DFT results

[r2SCAN meta-GGA] cubic La3Cu3Sb4 (I-43d): shear modulus = 49.0 GPa, Young modulus = 120 GPa, Poisson ratio = 0.23, D_calc = 7.52 g cm⁻³, bulk modulus = 73.8 GPa, universal anisotropy index (5G_V/G_R + K_V/K_R − 6) = 0.00
[r²SCAN+rVV10] triclinic C22H16F6N4O8S2U (P-1): occupation n_2p per N atom = 3.5, centroid of the occupied N 2p PDOS (E_VBM = 0) = -4.05 eV, occupation n_1s per H atom = 0.7, centroid of the occupied H 1s PDOS (E_VBM = 0) = -5.73 eV, occupation n_6d per U atom = 1.8, centroid of the occupied U 6d PDOS (E_VBM = 0) = -3.67 eV
[r2SCAN meta-GGA] tetragonal WCo2Ni (I4/mmm): Re(ε) at 633 nm = 17, ε″(633 nm) = 29
[r²SCAN+rVV10] monoclinic Sr3Ge2As4 (C2/c): hole band mass in a direction inclined at 7° to [001] = 0.19 m_e, m_h* (7° from a*) = 1.1 m_e, b-axis hole mass m_h,b = 1.4 m_e
[r²SCAN+rVV10] monoclinic LiRhI4 (C2/m): effective hole mass for density of states calculations = 1.2 m_e, valence band effective density of states N_v at 300 K = 3.3e+19 cm⁻³, splitting of the top two valence bands = 0.47 eV
[r2SCAN meta-GGA] Rh6AuZn5 (Immm): mean Bader basin volume V_Bader of Rh = 15.9 Å³, mean Bader basin volume V_Bader of Au = 16.6 Å³, mean Bader basin volume V_Bader of Zn = 10.6 Å³
[r²SCAN shifted to the HSE06 gap] monoclinic CuReF6 (Cc): index of refraction at 589 nm approximately perpendicular to the bc-plane = 2.84, index of refraction along b at a wavelength of 589 nm = 3.08, refractive index at 589 nm at 4° to the c axis = 3.45
[r2SCAN meta-GGA] tetragonal YGaGe2 (P4/mmm): 11 component of the elastic stiffness tensor in Voigt notation = 117 GPa, 12 component of the elastic stiffness tensor in Voigt notation = 54.0 GPa, 13 component of the elastic stiffness tensor in Voigt notation = 63.9 GPa, 33 component of the elastic stiffness tensor in Voigt notation = 107 GPa, 44 component of the elastic stiffness tensor in Voigt notation = 41.7 GPa, 66 component of the elastic stiffness tensor in Voigt notation = 42.5 GPa
[r2SCAN meta-GGA] orthorhombic Sc6Co2Zn (Immm): formation enthalpy = -0.20 eV atom⁻¹
[r²SCAN+rVV10] monoclinic ordered KNaPS3 (C2/m): nearest-neighbour P–S distance = 2.03 angstrom, nearest-neighbour Na–S distance = 2.89 angstrom, nearest-neighbour K–S distance = 3.15 angstrom
[r²SCAN+rVV10] triclinic Nb(PF6)F4 (P-1): ΔE_hull = 36 meV/atom, crystal binding energy relative to isolated atoms = 4.66 eV atom⁻¹, D_calc = 3.31 g cm⁻³
[r2SCAN meta-GGA] tetragonal Hf3FeAl12 (P4/mmm): Θ_CW = -498 K
[r²SCAN+rVV10] tetragonal ZnIn2SnAs4 (I-42m): cell volume per atom = 26.5 Å^3/atom
[r2SCAN meta-GGA] orthorhombic Y5IrPd2 (Pbam): density of states at the Fermi level with spin-orbit coupling = 0.75 per eV per atom
[r2SCAN meta-GGA] tetragonal K2CuF5 (P4/mmm): ΔE_hull = 16 meV/atom, crystal binding energy relative to isolated atoms = 3.69 eV atom⁻¹, D_calc = 3.01 g cm⁻³
[r²SCAN+rVV10] orthorhombic Sr5Mg2Sb5F (Cmcm): nearest-neighbour Sr–F distance = 2.49 angstrom, d_NN(Sb–Sb) = 2.82 angstrom, nearest-neighbour Mg–Sb distance = 2.83 angstrom, nearest-neighbour Sr–Sb distance = 3.31 angstrom